Computed values

Within PET-MAD-S 1.6 (machine-learned potential), KLi in Pm-3m is found to have a ΔH_mix from the Im-3m end members K and Li of 154.5 meV per atom.